Simulation summary

compound, case, method, P–Zn interatomic distance (4 closest Zn neighbours) [Å], radial force constant kr between P and each of its 4 nearest Zn neighbours [eV/Å²]
zinc-blende ZnTe, "P(Te) center, in the q = -1 charge state", PBEsol, 2.32, 6.1